Computed values

InCrBF6 [P1], O at the F position (site 4 of 6), with 16.7% oxygen by r²SCAN -> net spin magnetic moment per cell 3 Bohr magnetons, largest local spin magnetic moment μ_spin 2.657 Bohr magnetons
ThOHCl [R-3m] by r²SCAN+D3(BJ) -> mean atomic volume 16.8 Å^3/atom
CaPt3Si [I4mm] by SevenNet-l3i5 (machine-learned potential) (remark: without LO-TO splitting) -> top zone-centre optical mode 444 1/cm
ordered Mg0.5Zn0.5Ni2 [F-43m], Ga at the Zn position, on 1 of 4 sublattice sites by r²SCAN -> lattice parameter a 6.649 Å, ⟨dNN⟩ (dopant site, 16-fold coordination) 2.785 Å, relative change in mean atomic volume 0.178 %
Au7AgIn6Sn2 [Pmm2], neutral In interstitial, 32-atom cell by optB88-vdW -> density of states within about 0.4 eV of the Fermi energy 0.334 states/eV per atom
NbSn2S6 [C2/m] by r²SCAN+D3(BJ) -> mean interlayer d-spacing 5.827 Å
ordered Ga0.5Al0.5As (11-20) [P-3m1], 9.4 Å thick film by GGA-PBEsol (remark: doubtful: the cell's symmetry or starting geometry may have kept it from a lower structure) -> density of states within about 0.2 eV of the Fermi energy 0.392 states/eV per atom
V10Mo [C2/m], (100) surface, 10.6 Å film by r²SCAN+D3(BJ)-ATM -> vacuum work function 3.64 eV
SnGe2N4 [I-42d], In substituting for Sn, 1 in 4 by GGA-PBEsol -> net spin magnetic moment per cell 1 Bohr magnetons, largest local spin magnetic moment μ_spin 0.076 Bohr magnetons
BaAuIn2Si [I4mm], (100) surface, 6.9 Å film by HSE -> density of states within about 0.2 eV of the Fermi energy 0.338 states/eV per atom
LaFeAl4 [Pmma], (001) surface, 6.9 Å film by HSE -> density of states within about 0.2 eV of the Fermi energy 0.409 states/eV per atom, spin polarization near the Fermi level -41.03 %, largest local spin magnetic moment μ_spin 2.430 Bohr magnetons
Li2CoGeS4 [Pc], Te at the S position (site 1 of 4), on 1 of 16 sublattice sites by r²SCAN+rVV10 (remark: doubtful: it includes the strain energy of another functional's geometry) -> energy of substitution 1.36 eV